First-principles data

## CsScGeBr6 (space group P312), (11-20) surface, 10.5 Å film
PET-OMat-S (machine-learned potential) results
surface energy σ: 0.10 J m⁻²

## Zr3Ti2N5 (space group Immm), (010) surface, 4.4 Å film
PET-MAD-S 1.6 (machine-learned potential) results
surface energy σ: 1.50 J m⁻²

## BaInPtZn (space group R3m, No. 160), (112̄0) face, 9.0 Å film
r²SCAN+SOC results
surface energy σ: 0.75 J m⁻²

## AlIn₂Sb₃ (space group Pmmn, No. 59), (100) face, 10.0 Å film
DFT-HSE06 results
remark: doubtful: it includes the strain energy of another functional's geometry
surface energy σ: 0.33 J m⁻²

## Ca₂MgO₃ (space group Immm, No. 71), (001) face, 4.9 Å film
DFT-r2SCAN results
surface energy σ: 1.73 J m⁻²

## PPdSr (space group P2₁3, No. 198), (001) face, 6.4 Å film
DFT-PBEsol results
surface energy σ: 1.05 J m⁻²

## MoGeSi (space group P4/nmm), (101) surface, 12.4 Å film
DFT-HSE06 results
remark: doubtful: it includes the strain energy of another functional's geometry
surface energy σ: 2.34 J m⁻²

## Cu₂Pd₅Ti (space group I4/mmm, No. 139), (100) face, 3.9 Å film
DFT-r2SCAN results
surface energy σ: 1.74 J m⁻²

## Pd13Ni2 (space group P-1), (010) surface, 12.6 Å film
DFT-HSE06 results
remark: doubtful: it includes the strain energy of another functional's geometry
surface energy σ: 1.51 J m⁻²

## Zr3C2N (space group P-3m1), (10-10) surface, 8.5 Å film
DFT-PBEsol results
surface energy σ: 3.90 J m⁻²

## CoNi₃ (space group R3̄m, No. 166), (101̄0) face, 5.6 Å film
DFT-PBEsol results
surface energy σ: 2.77 J m⁻²

## Mo₄TaW₃ (space group Immm, No. 71), (010) face, 11.2 Å film
DFT-HSE06 results
remark: doubtful: it includes the strain energy of another functional's geometry
surface energy σ: 3.43 J m⁻²

## TaNb3Ru4 (space group P4/mmm), (110) surface, 4.3 Å film
DFT-PBEsol results
surface energy σ: 2.51 J m⁻²

## Rh₂V₃ (space group I4/mmm, No. 139), (101) face, 8.6 Å film
DFT-PBEsol results
surface energy σ: 3.06 J m⁻²

## Pb2CdSeTe2 (space group Imm2), (010) surface, 9.3 Å film
r²SCAN+SOC results
remark: doubtful: it includes the strain energy of another functional's geometry
surface energy σ: 0.22 J m⁻²

## LiLaAg2P2 (space group P-3m1), (10-10) surface, 11.1 Å film
PET-OMAD-S (machine-learned potential) results
surface energy σ: 1.09 J m⁻²